Computed values

GaAlN2 in P4/mmm, +1.5% uniaxial strain along [100] | HSE06 | calculated Eg: 2.48 eV
MgIr2Sn2 in P-3m1, -1.5% biaxial strain in the (11-20) plane | HISS+SOC | calculated Eg: 0.00 eV
rhombohedral ordered MgS₀.₈Se₀.₂ in R3m, no. 160 | revPBE0 | calculated Eg: 4.47 eV
rock salt gallium telluride in Fm3̄m, no. 225, +1.5% (001) biaxial strain | HSE06 | calculated Eg: 0.00 eV [lab value: unstrained GaTe (layered, C2/m): band gap = 1.66 eV (300 K)]
tetragonal Y₂PdAg in P4/mmm, no. 123, +2% (110) biaxial strain | HSE06 | calculated Eg: 0.00 eV
Ba2Bi2S5 in C2/m | HSE06 | calculated Eg: 2.02 eV
tetragonal Ba₄AuZn in P4/mmm, no. 123, lattice fixed to that of Ba₄CuZn | HSE06 | calculated Eg: 0.00 eV
CuGe2As3 in Cc, on the lattice of CuSn2As3 | LDA | calculated Eg: 0.00 eV